Calculated properties

Compound & Space group & System & Method & Remark & Result \\
\hline
ScFeO$_3$ & R-3, No. 148 & - & PBEsol & doubtful: it includes the strain energy of another functional's geometry & formation energy from the elements -2.58 eV atom⁻¹ \\
CdI2-type magnesium bromide & P-3m1, No. 164 & -0.5% (0001) biaxial strain & PET-MAD-S 1.6+D3(BJ) (machine-learned potential) & - & lowest zone-center optical phonon frequency (negative if imaginary) 98.39 cm-1 \\